aqueous cleavage of the Si-O bond of Si(OH)3-OGe(OH)3 (a cluster model of SiGe's oxide) by HF2⁻ with NH4⁺, associative route in 1 M pre-associated etchant with 3 extra explicit solvent waters
functional: LC-ωPBE-D3(BJ)/SMD//B3LYP-D4
remark: this method missed its lab check; the change with temperature is unreliable
log10 of the pseudo-first-order Eyring rate constant per bond in s⁻¹ at 80 °C and 1 mol/L preassociated etchant: 4.0

the gas-phase dissociative ionization e⁻ + IrCp(PH3) → Ir(PH3) + Cp⁺ + 2 e⁻
functional: CCSD(T)//ωB97X-D3(BJ)
remark: not checked against measurements
thermochemical threshold Eth(0 K): 11.65 eV

cassiterite (SnO2), Re on Sn's site, net spin 1 μB at charge +2 and 2 μB at charge +1
functional: DD-r2SCAN
remark: such values missed their lab check
PL band width W(0 K) for electron capture by the +2 state: 0.52 eV
0 K emission peak width (FWHM) for capture of a VBM hole by the +1 charge state: 0.54 eV

amorphous phase of In-Ga-Zn-O with 1:3:6 cation stoichiometry, In atom (bonded to 5 O; 3.23 Å from the defect) at interstitial H (charge -1; as H on metal; nearest metals Zn at 1.6 Å, Zn at 1.8 Å, Ga at 2.5 Å, Zn at 3.1 Å and In at 3.2 Å)
functional: DFT-r2SCAN
remark: such values missed their lab check, which had only other elements; a learned potential made the glass; usually not the lowest form at this charge
¹¹⁵In quadrupolar coupling constant C_Q: 214 MHz
EFG asymmetry parameter η: 0.36

trigonal tantalum heminitride in P-31m, trigonal, Na diffusion by exchange with a vacancy, substitutional on the Ta site, paired with V_Ta
functional: PBEsol on r2SCAN geometries
remark: the same calculation in r2SCAN missed its lab check
diffusion activation energy at constant vacancy concentration: 3.81 eV

bare Pd(111), F atom (in F5W; bonded to W; F-W 1.87 Å) of the adsorbed product of the step WF6 → WF5* + F*, coverage 0.95 per nm²
functional: r2SCAN ΔSCF on r2SCAN+rVV10 geometries
remark: not checked against measurements; the product may have lower forms; a charge-transfer final state, so the main line may lie higher
F 1s binding energy shift relative to F bonded to W in gas-phase WF6 (work function of the adsorbate-free surface added): -4.90 eV
electronic relaxation part of the work-function-corrected fluorine 1s XPS shift vs. F attached to W in WF6 vapour (Φ of the adsorbate-free surface added): -2.69 eV

beta-carborundum, vanadium on the Si site, global-minimum configuration found for each charge state
functional: DFT-HSE06
remark: not checked against measurements
defect relaxation volume in charge state -1 at EF = E_VBM: 6.3 Å^3
defect relaxation volume in charge state -1 at EF = E_CBM: 6.7 Å^3
gradient of formation energy against tensile biaxial strain, (001) plane, charge -1, p-type limit (EF at VBM): -121 meV/%
formation energy change per unit tensile strain under [110] uniaxial stress, q = -1, EF at the valence band maximum: -64 meV/%

the reaction Al(Me-amd)(CH3)* → Al(Me-amd)* + CH3* on Al/Cu-terminated θ-CuAl2(101), Me-amd: N,N'-dimethylacetamidinate
functional: rev-vdW-DF2
remark: this method missed its lab check
forward activation barrier from the adsorbed reactant: 0.70 eV

hexagonal boron nitride, Mg on the B site (MgB), at the measured lattice, charge +1, spin 1, about C3v symmetry, nucleus: B with 3 N at 1.44 to 1.45 Å, 2.78 Å from the atom with the most spin, mean of 3 alike
functional: DFT-HSE06
e²qQ/h for ¹¹B: 3.72 MHz
EFG asymmetry parameter η: 0.04
spin-up minus spin-down electron count in the atom's Voronoi cell: 0.001 electrons

single adsorbed nickel atom on (111)-oriented copper strained 3% in biaxial tension
functional: r2SCAN+rVV10
nearest-neighbor Cu distance at the saddle point of the minimum-barrier hop: 2.28 Å
hTS of the easiest hop (zero at the clean surface's outermost atom): 1.73 Å
net Bader charge at the saddle point of the lowest-energy hopping path: 0.07 e
absolute Hirshfeld spin moment of the adatom at the saddle point of the easiest hop: 1.06 μB

tetragonal Al4Ca in I4/mmm, tetragonal, defect pair of N in an interstitial position and a Ca monovacancy (N_i–V_Ca)
functional: DFT-PBEsol
remark: not checked against measurements; probably only metastable against splitting into two defects
ΔEf relative to the most stable N site (Al-rich limit set by E_f = 0 for a native defect): 0.35 eV
ΔEf relative to the most stable N site (Ca-rich limit set by E_f = 0 for a native defect): 2.48 eV
formation energy relative to the most stable N site, at the midpoint of the chemical potential range: 1.40 eV

amorphous phase of In-Ga-Zn-O with 5:1:6 cation stoichiometry, O atom (bonded to 2 In and 2 Zn at 1.93 to 2.24 Å), defect-free, melt-quenched sample 6
functional: HSE06 on r2SCAN geometries
remark: such values missed their lab check; a learned potential made the glass
oxygen-17 quadrupolar coupling C_Q: -2.14 MHz